Computed values

Q: What does PET-MAD-S 1.6 (machine-learned potential) give for NiSe4S2F2 (Cm, #8) (remark: doubtful: it includes the strain energy of another functional's geometry)?
A: The energy relative to the composition-weighted average of NiS6F2 and NiSe6F2 in their P-1 forms is 14.43 meV per atom.